{"compound": "low-density non-crystalline InGaZnO4 (mass density 5.53 g/cm³)", "system": "Zn atom (bonded to 4 O; 3.83 Å from the defect) at an O vacancy (charge 0; the missing O was bonded to 3 In; nearest metals In at 1.8 Å, In at 2.3 Å, In at 2.3 Å, Ga at 3.6 Å and Zn at 3.6 Å)", "method": "DFT-r2SCAN", "remark": "not checked against measurements; a learned potential made the glass; with the core hole its sign may differ", "Zn 1s XPS binding energy shift (initial-state approximation) referenced to the mean of all Zn sites in the defect-free film [eV]": 0.22, "initial-state zinc 1s core-electron binding energy minus that of the same atom without the defect [eV]": 0.04}